Computed values

When the reaction O-Si(OEt)3* + H2O → O-Si(OH)(OEt)2* + EtOH (co-reactant's ligand exchange; following O-H* + Si(OEt)4 → O-Si(OEt)3* + EtOH; the grafted Si is bonded to one O of the surface) on α-cristobalite SiO2(101) with 4.9 single silanols per nm² (1.63 nm² cell) is calculated with rev-vdW-DF2//r2SCAN+rVV10 (remark: not checked against measurements), the adsorption energy before reaction (negative if bound) is -0.70 eV, the reaction energy ΔE, separated reactants → separated products is 0.29 eV, the reaction energy ΔE, separated reactants → separated products, at the most favorable site found is 0.13 eV, the energy of the adsorbed products relative to the separated reactants, before desorption is 0.01 eV and the product desorption energy is 0.28 eV. When the reaction GeH4(g) → GeH3* + H* (dissociative adsorption) at the two atoms of one dimer (bare Si and bare Si) on biaxially strained (−3.0%) clean Si(001)-(2×1) (2.22 nm² supercell) is calculated with r2SCAN+rVV10 (remark: not checked against measurements), the adsorption energy before reaction (negative if bound) is -0.46 eV and the energy of reaction, from isolated reactants to product is -2.35 eV.